First-principles data

| formula | space group | system | method | result |
|---|---|---|---|---|
| Zn24S23 | Pm | neutral Zn vacancy, Zn-rich | LDA | defect formation energy 0.7 eV |
| cubic TaCu3Po4 | P-43m | - | DD-r2SCANH with spin-orbit coupling | excess of the least direct gap over the band gap by DD-r2SCANH 0.59 eV |
| monoclinic Rb2Cr4O13 | P21/c | - | r²SCAN | energy of formation -1.9 eV/atom |
| orthorhombic TiSi2O6 | Pbcn | - | HSE06 | calculated band gap 5.2 eV |
| Ca3AlO | Pm-3m | - | r²SCAN | bulk modulus 55 GPa |
| tetragonal Zn2GeTe4 | I-42m | - | HSE06 | calculated band gap 1.1 eV |
| La2CeYTi2O10 | Pm | (001) surface | PBEsol | surface energy 0.4 J/m2 |
| tetragonal ZnTaReON3 (211) surface | P-4m2 | - | r²SCAN | surface energy 1.7 J/m2 |
| rhombohedral LiY6Mg22 | R3m | - | r²SCAN | shear modulus 22 GPa; Young's modulus 55 GPa |
| tetragonal Y3Pt5Se | I4/mmm | - | r²SCAN | shear modulus 56 GPa; Young's modulus 145 GPa |
| tetragonal BaCaSi | P4/nmm | - | DD-RSH-CAM with spin-orbit coupling | calculated excess of the least direct gap over the band gap by DD-RSH-CAM 0.00 eV |
| triclinic PdV2O6 | P-1 | - | r2SCAN+U | net moment 0.0 μB/atom |
| tetragonal RbSrAuTe | P4/mmm | - | r2SCAN+rVV10 | energy of formation -1.0 eV/atom |
| Ni3In2S2 | R-3m | - | r²SCAN | shear modulus 41 GPa; Young's modulus 105 GPa |
| Pd3Pt3Pb2Si | P-62m | (10-10) surface, slab: large | BEEF-vdW, on RPBE's structures | adsorption energy of O by BEEF-vdW 1.47 eV; adsorption energy of OH by BEEF-vdW 0.41 eV; adsorption energy of O less that of OH by BEEF-vdW 1.06 eV |
| orthorhombic Bi3AlO6 | Cmc21 | - | r2SCANh | net moment 0.0 μB/atom |